DFT results

At the r²SCAN level, Li4Ca3F10 (space group Immm) shows a theoretical least direct gap of 8.15 eV.
According to HSE06, Th2SiO6 (space group C2/c, No. 15) has a theoretical least direct gap of 6.18 eV.
According to GGA-PBE, LaAlHfO5 (space group C2/c, No. 15) has a theoretical least direct gap of 4.68 eV.
At the HSE06 level, Ra2MgCl6 (space group P2_1/c, No. 14) shows a theoretical least direct gap of 6.55 eV.